Simulation summary

1. Ag (Fm-3m), (111) surface, 14.4 Å film: DFT (PBEsol) (remark: doubtful: it includes the strain energy of another functional's geometry) surface energy 0.96 J/m²; vs observed: Ag (Fm-3m): mean surface energy = 1.1 J/m² (solid-vapour, at the melting point)
2. GeSiO₄ (#14), (001) surface, 4.7 Å film: rigid-ion Morse (force field) surface energy 1.69 J/m²
3. wurtzite AlP (#186), (112̄0) surface, 11.7 Å film: DFT (PBE) surface energy 0.81 J/m²
4. MoB-type WB, (110) surface, 4.4 Å film: DFT-LDA surface energy 2.94 J/m²
5. Mn2P (P-62m), (10-10) surface, 15.6 Å film: DFT (PBEsol) surface energy 2.37 J/m²
6. TiTaNbC₃ (#107), (110) surface, 8.8 Å film: DFT (PBE) (remark: doubtful: it includes the strain energy of another functional's geometry) surface energy 1.50 J/m²
7. VPtSi (#216), (110) surface, 4.1 Å film: RPBE (remark: doubtful: it includes the strain energy of another functional's geometry) surface energy 1.67 J/m²
8. GaAlO₃ (#161), (112̄0) surface, 7.3 Å film: PBE+D3(BJ) (remark: doubtful: it includes the strain energy of another functional's geometry) surface energy 2.05 J/m²
9. CrB-type BaPb (Cmcm), (001) surface, 9.6 Å film: DFT (PBEsol) surface energy 0.56 J/m²
10. orthorhombic PtSi, (001) surface, 9.0 Å film: WC (remark: doubtful: it includes the strain energy of another functional's geometry) surface energy 1.83 J/m²
11. B₂NP (#160), (112̄0) surface, 5.8 Å film: DFT (PBE) surface energy -0.14 J/m²
12. NbNiSi (F-43m), (110) surface, 3.9 Å film: DFT (PBE) (remark: doubtful: it includes the strain energy of another functional's geometry) surface energy 1.94 J/m²
13. Al₂AsSb (#160), (112̄0) surface, 12.7 Å film: LAK (remark: doubtful: it includes the strain energy of another functional's geometry) surface energy 0.68 J/m²
14. MnAs (Pnma), (100) surface, 5.4 Å film: DFT (PBE) (remark: doubtful: it includes the strain energy of another functional's geometry) surface energy 1.46 J/m²
15. ZrGa₃ (#139), (100) surface, 9.7 Å film: SevenNet-0 (machine-learned potential) surface energy 1.20 J/m²
16. zinc-blende GaN, (110) surface, 6.4 Å film: DFT (PBEsol) surface energy 1.92 J/m²
17. 1T-PtTe₂, (101̄0) surface, 7.0 Å film: AM05 surface energy 0.52 J/m²
18. ZnTe (P63mc), (10-10) surface, 8.7 Å film: PBE+D4 (remark: doubtful: it includes the strain energy of another functional's geometry) surface energy 0.66 J/m²; vs observed: ZnTe (F-43m): surface energy = 0.56 J/m² ((110) face, fracture energy, fracture experiments)
19. K₃P (#194), (0001) surface, 15.2 Å film: DFT (PBE) surface energy 0.21 J/m²
20. Na₂PtC₂ (#164), (112̄0) surface, 6.8 Å film: DFT-LDA (remark: doubtful: it includes the strain energy of another functional's geometry) surface energy 0.53 J/m²
21. InCu₃O₂ (#3), (100) surface, 9.1 Å film: DFT (PBEsol) (remark: doubtful: it includes the strain energy of another functional's geometry) surface energy 0.57 J/m²
22. wulfenite (PbMoO₄) (#88), (001) surface, 15.4 Å film: DFT (PBE) surface energy 0.22 J/m²
23. Ga₄PAs₃ (#160), (112̄0) surface, 4.0 Å film: DFT (PBEsol) (remark: doubtful: it includes the strain energy of another functional's geometry) surface energy 0.60 J/m²
24. RuGe (#221), (110) surface, 10.6 Å film: rev-vdW-DF2 (remark: doubtful: it includes the strain energy of another functional's geometry) surface energy 1.37 J/m²